Computed values

Task: estimate the r2SCAN result for AlAu$_{4}$Mg(20$\bar{1}$) surface (C2/m) (outermost layer a half layer of Au, subsurface Mg).
Answer: vacuum work function 4.33 eV

Q: What does r2SCAN give for AlAuLa(101) surface (Pnma) (outermost layer La, subsurface LaAu)?
A: The direction-averaged surface stress (tensile positive) is 1.1 N/m.

Task: estimate the r2SCAN+rVV10 result for AuBaLaTe$_{3}$(130) surface (Cmcm) (outermost layer Au, subsurface BaTe, from the bulk band edges).
Answer: ionization energy 4.15 eV

Task: estimate the HSE06 result for P-site S in HgP$_{14}$Pb (Pnma) (Wyckoff position 8d at (0.14, 0.05, 0.14)).
Answer: transition level ε(-/+) measured from the VBM 1.62 eV and transition level ε(-/+) measured down from the CBM 0.42 eV

Q: What does r2SCAN give for dilute Mo-site Sr in dimolybdenum carbide (Mo$_{2}$C) (Pbcn) (remark: with a chemical potential of -0.08 eV for the replaced atom)?
A: The solution energy relative to the elemental solute is 3.77 eV.

Task: estimate the r2SCAN result for AlCo$_{2}$Ho$_{6}$(011) surface (Immm) (outermost layer Al, subsurface Ho).
Answer: vacuum work function 3.42 eV

Q: What does r2SCAN with HSE06 band edges give for a H interstitial in Au$_{2}$CaO$_{4}$ (I4$_{1}$/a)?
A: The zero-phonon energy for hole capture at a centre of charge 0 is 2.31 eV, the structural relaxation energy after a defect of charge 0 captures a hole is 0.89 eV, the vertical emission energy for radiative hole capture by the 0 state is 1.42 eV and the photoluminescence linewidth at 300 K for recombination of a valence-band hole with the defect in charge state 0 is 0.54 eV.

Task: estimate the r2SCAN result for the (110) surface plane of hafnium disulfide (HfS$_{2}$) (Fd$\bar{3}$m) (outermost layer a half layer of HfS$_{2}$, subsurface HfS$_{2}$).
Answer: surface energy σ 0.77 J/m²

Task: estimate the r2SCAN+rVV10 result for the (0001) surface plane of tungsten disulfide (WS$_{2}$) (P$\bar{6}$m2) (outermost layer S, subsurface W).
Answer: S surface-atom displacement along the outward normal, referenced to the slab center 0.00 angstrom

Q: What does r2SCAN give for a neutral vacant La site in Ge$_{6}$La$_{3}$N$_{11}$ (P4bm) (La-rich chemical potential, lattice site 4c, frac. coords. [0.18, 0.68, 0.01])?
A: The energy of formation with atoms fixed at their unrelaxed positions is 11.37 eV and the change in net magnetic moment is 1 Bohr magnetons.

Task: estimate the HSE06 result for Te-site N in AlCu$_{2}$InTe$_{4}$ (I$\bar{4}$2m).
Answer: transition level ε(-/0) measured from the VBM 0.05 eV and transition level ε(-/0) measured down from the CBM 1.15 eV

Q: What does r2SCAN with HSE06 band edges give for S-site F in Ba$_{2}$Na$_{2}$O$_{2}$S$_{4}$U (P$\bar{1}$) (on the 2i (0.32, 0.66, 0.82) site)?
A: The transition level ε(0/+) measured from the VBM is 1.31 eV and the transition level ε(0/+) measured down from the CBM is 1.24 eV.